gaseous RhCp(vtms)(CO) (name: carbonyl(cyclopentadienyl)(vinyltrimethylsilane)rhodium) was studied in ωB97X-D3(BJ), where its q$_{Hirshfeld}$(Rh) equals 0.30 e, its Hirshfeld charge of the cyclopentadienyl ligand equals -0.09 e, its Hirshfeld charge on the vinyltrimethylsilane ligand equals -0.14 e and its Hirshfeld charge on the CO ligand equals -0.07 e.